DFT results

[r2SCAN+rVV10] an O vacancy near the interface of nitrided SiO2 on the polar faces of 4H-SiC, 0.4 Å into the amorphous SiO2 from interface 1, the Si face, (0001), of 4H-SiC against nitrided SiO2, total charge 0, reaction: Si-Si + HCl → Si-Cl + H-Si (remark: one path at one site in one model; may include a change elsewhere in the stack; not checked against measurements): initial-state energy, EIS, with the lone neutral site and HCl in the gas phase as the energy zero = -0.13 eV, transition-state energy relative to the isolated neutral site and gas-phase HCl = 0.59 eV, final-state energy on the reaction path, measured from the unreacted neutral site and isolated HCl = -1.19 eV